DFT results

LDA gives orthorhombic FeNiCdZn in Pmm2 (+2.4% (001) biaxial strain) a magnetization M of 0.8 μB/atom.

PBE predicts that RuCo3 in Pm-3m has a magnetization M of 0.9 μB/atom.

PBEsol predicts that hexagonal AgCu$_{2}$Co in P$\bar{6}$m2 (at the lattice parameters of AgCu$_{2}$Al) has a magnetization M of 0.4 μB/atom.

PBE predicts that VNiSi in F-43m has a magnetization M of 0.3 μB/atom.

PBE predicts that tetragonal CaRuO$_{2}$Se in P4/mmm (remark: doubtful) has a magnetization M of 0.1 μB/atom.

PBEsol predicts that Al2Au2Pr in #129 (+1.5% (110) biaxial strain, out-of-plane dimension fixed) (remark: doubtful: the run may have ended in a false, metastable or unconverged electronic or spin state) has a magnetization M of 0.5 μB/atom.

PBEsol+U predicts that cubic PbCrO$_{3}$ in Pm$\bar{3}$m (remark: not the ground state) has a magnetization M of 0.4 μB/atom.

PBE+U predicts that orthorhombic Cr$_{2}$O$_{3}$F in Amm2 has a magnetization M of 0.8 μB/atom.

r2SCAN gives rhombohedral KCrS$_{2}$ in R$\bar{3}$m (↑↓↑↓ spin stacking of (10$\bar{1}$1) planes) a magnetization M of 0.0 μB/atom.

WC predicts that Fe6PtGe in P4/mmm (-2.4% uniaxial strain along [001], other dimensions held) has a magnetization M of 1.7 μB/atom.

PBEsol predicts that CaCl2-type VO$_{2}$ in Pnnm has a magnetization M of 0.3 μB/atom.

PBEsol+U gives orthorhombic MgCoF$_{4}$ in Cmmm a magnetization M of 0.5 μB/atom.

PBE gives tetragonal CuMnAs in P4/nmm (-1.5% (001) biaxial strain) a magnetization M of 0.0 μB/atom.

PBEsol gives ScTiGa2O6 in R3 (on the lattice of ScAlGa2O6) a magnetization M of 0.1 μB/atom.

RPBE predicts that rhombohedral NiFe in R$\bar{3}$m has a magnetization M of 1.6 μB/atom. Experiment gives Fe0.5Ni0.5 (alloy, Fm-3m) a saturation moment per atom of 1.56 μB (single crystal, 300 K, disordered, volume magnetization).

PBEsol predicts that RuCo in Cm has a magnetization M of 0.2 μB/atom.